Computed values

PbTiO4 [C2/c] by r2SCAN+rVV10 → energy of formation -2.14 eV per atom
PtSc2O5 [Cc], no spin by r²SCAN → energy of formation -2.59 eV per atom
ThMn12-type Fe12Y [I4/mmm, no. 139] by r²SCAN → energy of formation 0.03 eV per atom
Na6Ta3Cl13 [Fm-3m] by r²SCAN → energy of formation -1.72 eV per atom
BiAuSc2O6 [Imma] by r2SCAN+rVV10 → energy of formation -2.36 eV per atom
ordered LiMg0.5Zn0.5P [P-4m2, no. 115] by LAK → energy of formation -0.76 eV per atom
LiFeSe2 [Pna21] by r2SCAN+rVV10 → energy of formation -0.76 eV per atom
manganese ferrite [P4_122, no. 91] by r2SCAN+U → energy of formation -1.80 eV per atom [experimental value: MnFe2O4 (cubic, Fd-3m): formation enthalpy -1226 kJ/mol (298 K)]
Co4KO8 [I4/m, no. 87] by r²SCAN → energy of formation -1.36 eV per atom
Ba3Sn3Bi4 [Pm] by r²SCAN → energy of formation -0.67 eV per atom
Y4B [Pmmn, no. 59] by r²SCAN → energy of formation -0.16 eV per atom
SbSeS [C2/m, no. 12], spin-paired calculation by r2SCAN+rVV10 → energy of formation -0.25 eV per atom